Simulation summary

transition-state theory on HSE06-D3(BJ)//r2SCAN+rVV10 run on beta-Si3N4 (0001) with 6.0 OH and 6.0 NH groups per nm², reaction O-H* + RuCpEt(CO)2 → O-Ru(C5H5)(CO)2* + C2H6 (RuCpEt(CO)2 = dicarbonyl(cyclopentadienyl)(ethyl)ruthenium), A = 1.50 nm², P = 10 Pa (remark: r2SCAN+rVV10 missed its lab check on sticking probabilities; the slab has a lower form) finished: Arrhenius activation energy for reaction from the adsorbed state (250 °C) = 1.23 eV, log10 of the first-order rate constant for reaction of the adsorbed species, in s⁻¹, at 250 °C = 0.6, log10 of the backward rate constant (s⁻¹) at 250 °C = -5.0, log10 of the probability of reaction per gas-surface collision at 250 °C = -11.2
binary-encounter-Bethe (BEB) theory on Hartree-Fock orbitals with an ωB97M-V threshold run on gaseous PtO3, name: platinum trioxide (remark: not checked against measurements; its ionization threshold is unsure; Hartree-Fock's electronic state may differ from DFT's) finished: ⟨σ_ion v⟩ for Maxwellian electrons at kT_e = 2 eV = 5.5e-17 m³/s, ⟨σ_ion v⟩ for Maxwellian electrons at kT_e = 3 eV = 6.4e-16 m³/s, ⟨σ_ion v⟩ for Maxwellian electrons at kT_e = 5 eV = 5.7e-15 m³/s, ⟨σ_ion v⟩ for Maxwellian electrons at kT_e = 10 eV = 3.9e-14 m³/s
HSE06 run on argutite (GeO2), interstitial sodium (Na_i), Δμi = 0 for all elements, relative to the elemental phases (remark: a lower state may be missing; not checked against measurements) finished: defect formation energy at mid-gap = 1.51 eV, stable charge state q at midgap EF = 1 e, defect formation energy ΔHD,q (q = +1, EF = EV) = -0.40 eV
HSE06 on r2SCAN geometries run on non-crystalline In–Ga–Zn oxide with [In]:[Ga]:[Zn] = 2:3:1, In atom (neighbours O at 2.08, 2.09, 2.16 and 2.22 Å; nearest metal Ga at 2.95 Å; 2.04 Å from the defect) with the most spin in its sphere at an O vacancy (charge +1; the missing O was bonded to 3 In; nearest metals In at 2.0 Å, In at 2.1 Å, In at 2.5 Å, Zn at 3.4 Å and Ga at 3.5 Å) (remark: not checked against measurements; a learned potential made the glass; this method's Ga and In couplings were 30 to 70% too small in two measured radicals; the isotropic part lacks core polarization; this form is never the stable one in HSE06) finished: ¹¹⁵In isotropic hyperfine coupling constant = 2697 MHz, weakest principal hyperfine coupling to the indium-115 nucleus = 2630 MHz, ¹¹⁵In hyperfine coupling tensor principal component (intermediate in magnitude) = 2632 MHz, strongest principal hyperfine coupling to the indium-115 nucleus = 2831 MHz
RPBE run on Ge (Fd-3m, No. 227), relaxed shear on the (111) plane in the [11-2] direction at a fixed hydrostatic pressure of −2 GPa, stress and strain measured from equilibrium at that pressure finished: shear force per unit deformed area at 21% shear strain = 4.76 GPa, shear force per unit deformed area at 24.5% shear strain = 4.99 GPa, shear force per unit deformed area at 28% shear strain = 5.05 GPa, shear force per unit deformed area at 31.5% shear strain = 4.99 GPa, shear force per unit deformed area at 35% shear strain = 4.95 GPa, shear force per unit deformed area at 38.5% shear strain = 4.85 GPa
PBEsol on HSE06 geometries run on SiO2 on relaxed Si0.5Ge0.5(001), model's 4 Ge atoms bonded to three Si and one Ge in the Si0.5Ge0.5 in a stack (remark: atoms' shifts narrowly missed their lab check; one small model of the interface; the alloy is an ordered stand-in) finished: mean initial-state Ge 2p binding energy shift relative to the average in the Si0.5Ge0.5 interior = -0.13 eV, lowest value of the initial-state Ge 2p core-level shift (CLS) with the mean line inside the Si0.5Ge0.5 set to zero = -0.27 eV, Ge 2p core-level BE shift (initial state, highest value, relative to the mean inside the Si0.5Ge0.5) = -0.01 eV
PBEsol run on TiSi (Pnma), randomly placed Ti atoms on Si sites, 6.2 per 100 lattice sites, or 12% of the Si sites finished: density ρ = 4.38 g/cc, (V − V_perfect)/V_perfect at equal number of lattice sites (uncertainty ≥ 0.5 pp) = 2.4 %
r2SCAN+rVV10 run on initially bare rutile SnO2(110), after adsorbing 2.3 HCl per nm², 1.29 nm² cell (remark: sensitive to the slab's thickness) finished: mean QTAIM (Bader) atomic charge in the starting surface, surface O subsequently bonded to 1 added H = -1.22 e, mean net atomic charge (Bader) after modification, surface O with 1 added H neighbors = -1.26 e, pre-modification average O–Sn back-bond distance (bonds that remain unbroken) at surface O sites that bind 1 added H = 1.978 Å, mean interatomic distance along intact O–Sn back bonds in the modified surface, for surface O binding 1 added H = 2.101 Å